First-principles data

N-modified Mo(110) (14.3 N nm⁻² added to the bare surface), recoil ejection of N from the surface, outermost N atom with 2 N-Mo bonds to the surface, 8.372 eV recoil along the outward surface normal, 0.84 nm² cell, 0 K, single trajectory; r2SCAN molecular dynamics; E_kin,⊥ of the N atom at 5.23 fs 6.34 eV; E_kin,⊥ of the N atom at 11.66 fs 3.81 eV; E_kin,⊥ of the N atom at 19.66 fs 2.44 eV; E_kin,⊥ of the N atom at 29.15 fs 1.62 eV; E_kin,⊥ of the N atom at 39.94 fs 1.15 eV; E_kin,⊥ of the N atom at 53.88 fs 0.85 eV
bare GaN(10-10), recoil ejection of N from the surface, kick along the outward normal to the N atom, which has 4 N-Ga bonds to the surface and lies 0.91 Å below the highest atom, 0.99 nm² cell at 0 K, one trajectory after a recoil of 9.16 eV; r2SCAN molecular dynamics; E_kin,⊥ of the N atom at 55.15 fs 0.68 eV; E_kin,⊥ of the N atom at 74.76 fs 0.42 eV; E_kin,⊥ of the N atom at 97.22 fs 0.28 eV